Simulation summary

At the r2SCAN level, LaCoRuGe2 in I-4m2 shows a resistivity–mean free path product along the worst axis of 23.2 ×10⁻¹⁶ Ω m².